{"compound": "amorphous Ga-Zn oxide (Ga:Zn = 1:2)", "system": "Ga atom (neighbours O at 1.79, 1.80, 1.85 and 1.87 Å; nearest metal Zn at 3.21 Å; 2.52 Å from the defect) at interstitial H (charge +1; as a hydroxyl; nearest metals Zn at 2.5 Å, Ga at 2.5 Å, Zn at 2.6 Å, Zn at 2.9 Å and Zn at 3.1 Å)", "method": "r2SCAN meta-GGA", "remark": "such values missed their lab check; a learned potential made the glass", "C_Q (e²qQ/h) of ⁷¹Ga [MHz]": -11.8, "asymmetry parameter η of the electric field gradient tensor": 0.87}